DFT results

Ba2Ca2SbBiS(100) slab in No. 107, 10.4 Å thick layer / rev-vdW-DF2 / electron affinity: 2.27 eV
CsAlH2(100) slab in No. 63, 14.8 Å thick layer / vdW-DF / electron affinity: 1.66 eV
ordered Sc0.8Ga0.2N(001) slab in No. 71, 7.8 Å thick layer / hybrid DFT (HSE06) / electron affinity: 2.30 eV
ordered Zr0.75Ti0.25S2 in No. 166, two-dimensional structure, 2 layers thick / MS-PBEl / electron affinity: 5.44 eV
LiMgBN2(100) slab in No. 119, 11.3 Å thick layer / DFT (PBEsol) / electron affinity: 2.32 eV
ScAgSe2(100) slab in No. 19, 9.9 Å thick layer / HISS+SOC / electron affinity: 3.85 eV
ScAgTe2 in R3m, (11-20) surface, 6.3 Å film / DFT-LDA / electron affinity: 4.66 eV
SrVO3(010) slab in No. 11, 5.9 Å thick layer / DFT-LDA / electron affinity: 2.19 eV
SrGeOSe2(100) slab in No. 19, 4.6 Å thick layer / DFT (r2SCAN) / electron affinity: 2.94 eV
SnInSbTe4 in No. 160, two-dimensional structure, number of layers: 1 / mBEEF (remark: doubtful) / electron affinity: 5.09 eV
BaSrCa2Sb2O(100) slab in No. 107, 9.6 Å thick layer / HISS / electron affinity: 2.09 eV
Ga5PAs4 in I-4m2, (100) surface, 7.9 Å film / DFT (r2SCAN) / electron affinity: 3.95 eV